RuMo₁₅W₁₆ (space group Immm)
functional: r²SCAN
net moment: 0.00 μB/atom